First-principles data

## Zn(N3)2 (#5)
DFT-r2SCAN results
maximum electromechanical coupling coefficient k_t²: 5.04 %
maximum longitudinal piezoelectric coefficient d_33: 20.2 pC/N
highest longitudinal piezoelectric stress constant: 0.26 C/m2
largest transverse piezoelectric stress coefficient e31,f of a film clamped in plane: 0.37 C/m2
maximum longitudinal piezoelectric voltage coefficient: 425.7 mV m/N
(e31,f²/ε)_max: 3.4 GPa

## betaII-Li2FeSiO4
r2SCAN+U, with HSE06's ε∞ results
maximum electromechanical coupling coefficient k_t²: 11.2 %
maximum longitudinal piezoelectric voltage coefficient: 133.9 mV m/N
(e31,f²/ε)_max: 15.4 GPa
highest piezoelectric coupling k² for thickness-shear vibration: 12.7 %

## Y9Al5S21 (#146)
DFT-r2SCAN results
maximum electromechanical coupling coefficient k_t²: 4.9 %
maximum longitudinal piezoelectric coefficient d_33: 11.2 pC/N
highest longitudinal piezoelectric stress constant: 0.86 C/m2
largest transverse piezoelectric stress coefficient e31,f of a film clamped in plane: 0.39 C/m2
maximum longitudinal piezoelectric voltage coefficient: 76.2 mV m/N
(e31,f²/ε)_max: 1.1 GPa

## Mg3HgTe4 (#215)
r2SCAN+rVV10 results
maximum electromechanical coupling coefficient k_t²: 0.4 %
maximum longitudinal piezoelectric coefficient d_33: 4.2 pC/N
highest longitudinal piezoelectric stress constant: 0.16 C/m2
largest transverse piezoelectric stress coefficient e31,f of a film clamped in plane: 0.14 C/m2
maximum longitudinal piezoelectric voltage coefficient: 46.8 mV m/N
(e31,f²/ε)_max: 0.2 GPa

## Ni2Co(PO4)2 (#4)
r2SCAN+U, with HSE06's ε∞ results
maximum electromechanical coupling coefficient k_t²: 0.1 %
maximum longitudinal piezoelectric voltage coefficient: 8.0 mV m/N
(e31,f²/ε)_max: 0.8 GPa
highest piezoelectric coupling k² for thickness-shear vibration: 0.2 %

## Gd3ScO6 (#36)
r2SCAN+rVV10, with HSE06's ε∞ results
maximum electromechanical coupling coefficient k_t²: 0.6 %
maximum longitudinal piezoelectric voltage coefficient: 27.3 mV m/N
(e31,f²/ε)_max: 2.3 GPa
highest piezoelectric coupling k² for thickness-shear vibration: 2.5 %

## zinc-blende AlAs (F-43m)
DFT-r2SCAN results
maximum electromechanical coupling coefficient k_t²: 0.0 %
maximum longitudinal piezoelectric coefficient d_33: 0.7 pC/N
highest longitudinal piezoelectric stress constant: 0.08 C/m2
largest transverse piezoelectric stress coefficient e31,f of a film clamped in plane: 0.07 C/m2
maximum longitudinal piezoelectric voltage coefficient: 7.67 mV m/N
(e31,f²/ε)_max: 0.1 GPa

## Fe7Ti5O18 (#1)
r2SCAN+U+rVV10, with HSE06's ε∞ results
maximum electromechanical coupling coefficient k_t²: 0.4 %
maximum longitudinal piezoelectric voltage coefficient: 15.8 mV m/N
(e31,f²/ε)_max: 1.1 GPa
highest piezoelectric coupling k² for thickness-shear vibration: 1.1 %

## Cd4ZnS5 (#160)
DFT-r2SCAN results
maximum electromechanical coupling coefficient k_t²: 1.0 %
maximum longitudinal piezoelectric coefficient d_33: 5.4 pC/N
highest longitudinal piezoelectric stress constant: 0.29 C/m2
largest transverse piezoelectric stress coefficient e31,f of a film clamped in plane: 0.31 C/m2
maximum longitudinal piezoelectric voltage coefficient: 63.6 mV m/N
(e31,f²/ε)_max: 1.2 GPa

## orthorhombic FeGaO3
r2SCAN+U, with HSE06's ε∞ results
maximum electromechanical coupling coefficient k_t²: 1.0 %
maximum longitudinal piezoelectric voltage coefficient: 26.2 mV m/N
(e31,f²/ε)_max: 3.5 GPa
highest piezoelectric coupling k² for thickness-shear vibration: 1.5 %

## KNa2ErI6 (#5)
r2SCAN+rVV10 results
maximum electromechanical coupling coefficient k_t²: 0.4 %
maximum longitudinal piezoelectric coefficient d_33: 3.5 pC/N
highest longitudinal piezoelectric stress constant: 0.08 C/m2
largest transverse piezoelectric stress coefficient e31,f of a film clamped in plane: 0.08 C/m2
maximum longitudinal piezoelectric voltage coefficient: 62.8 mV m/N
(e31,f²/ε)_max: 0.1 GPa

## BaCrTeO6 (#5)
r2SCAN, with HSE06's ε∞ results
maximum electromechanical coupling coefficient k_t²: 1.6 %
maximum longitudinal piezoelectric voltage coefficient: 108.4 mV m/N
(e31,f²/ε)_max: 6.2 GPa
highest piezoelectric coupling k² for thickness-shear vibration: 11.3 %

## In2SeS2 (#109)
r2SCAN+rVV10 results
maximum electromechanical coupling coefficient k_t²: 1.1 %
maximum longitudinal piezoelectric coefficient d_33: 6.88 pC/N
highest longitudinal piezoelectric stress constant: 0.17 C/m2
largest transverse piezoelectric stress coefficient e31,f of a film clamped in plane: 0.23 C/m2
maximum longitudinal piezoelectric voltage coefficient: 112.7 mV m/N
(e31,f²/ε)_max: 0.9 GPa

## CrTiO3(OH) (#26)
r2SCAN+U, with HSE06's ε∞ results
maximum electromechanical coupling coefficient k_t²: 0.4 %
maximum longitudinal piezoelectric voltage coefficient: 26.2 mV m/N
(e31,f²/ε)_max: 1.7 GPa
highest piezoelectric coupling k² for thickness-shear vibration: 0.9 %

## CuZn2AlTe4 (#82)
DFT-r2SCAN results
maximum electromechanical coupling coefficient k_t²: 0.1 %
maximum longitudinal piezoelectric coefficient d_33: 1.1 pC/N
highest longitudinal piezoelectric stress constant: 0.08 C/m2
largest transverse piezoelectric stress coefficient e31,f of a film clamped in plane: 0.07 C/m2
maximum longitudinal piezoelectric voltage coefficient: 12.2 mV m/N
(e31,f²/ε)_max: 0.1 GPa

## AlN
DFT-r2SCAN results
maximum electromechanical coupling coefficient k_t²: 6.8 %
maximum longitudinal piezoelectric coefficient d_33: 5.04 pC/N
highest longitudinal piezoelectric stress constant: 1.50 C/m2
largest transverse piezoelectric stress coefficient e31,f of a film clamped in plane: 1.00 C/m2
maximum longitudinal piezoelectric voltage coefficient: 55.5 mV m/N
(e31,f²/ε)_max: 11.6 GPa